{"compound": "clean (101) face of TiO₂ in the anatase structure", "system": "surface Ti atom (bonded to 5 O, and to F of the adsorbate; 0.8 Å below the adsorbate-free surface's top heavy atom) beside reacted SiF4 (split into F3Si (on O and Ti) and F (on Ti)), adsorption density 0.86 nm⁻²", "method": "r²SCAN ΔSCF on r²SCAN+rVV10 geometries", "remark": "its lab check passed, but had no case like this; its calibration, in a metal, may not carry over; other products may be lower; less sure for a transition metal in a compound", "E_B(Ti 2p3/2) (adsorbate-free surface E_vac = 0, calibrated to one experimental line) [eV]": 463.32}
{"compound": "bare TiN(100)", "system": "surface Ti atom (bonded to 5 N, and to Cl of the adsorbate; level with the adsorbate-free surface's top heavy atom; one of 3 alike) beside intact adsorbed MoOCl4, coverage 0.86 per nm²", "method": "PBEsol ΔSCF on r²SCAN+rVV10 geometries", "remark": "its lab check passed, but had no case like this; partly dissociated, with a bond stretched by over 18%; may be in another magnetic state; its calibration, in a metal, may not carry over; may include a change of magnetic state", "Ti 2p3/2 binding energy (referenced to the Fermi level, calibrated to one measured line) [eV]": 454.79}